Simulation summary

At the r2SCAN+rVV10 with HSE06 band edges level, fcc Pt(100) on a tetragonal Sr3Ti2O7(001) substrate, lattice match 2 (remark: this method failed a lab check: a barrier's change between two metals on one substrate) shows an electron barrier of 1.03 eV and a hole barrier of 2.42 eV.
At the r2SCAN+rVV10 with HSE06 band edges level, tetragonal Ti2N(110) on a hexagonal AlN(11-20) substrate (remark: this method failed a lab check: a barrier's change between two metals on one substrate) shows an electron barrier of 2.26 eV and a hole barrier of 3.39 eV.